Compound, Space group, Case, Method, Remark, Result
RuNiAl3, I4mm, -, DFT (PBE), -, unit-cell parameter a 3.088 Å; c lattice constant 14.04 Å; theoretical density 5.969 g cm⁻³; ⟨d_NN⟩ 2.535 Å; shortest Ni–X distance (X in the first shell) 2.495 Å; longest center-to-vertex distance in the Ni coordination polyhedron 3.088 Å
Ga₃AlN₃P, "P3m1, trigonal", -, MACE-MPA-0 (machine-learned potential), -, bulk elastic modulus 117 GPa
NiZnO2, Cm, -, PET-OMat-S (machine-learned potential), not the ground state, atomic volume 12 Å^3/atom
MnNiSSe, -, 2D slab, DFT-LDA, doubtful, E_vac − E_F 4.1 eV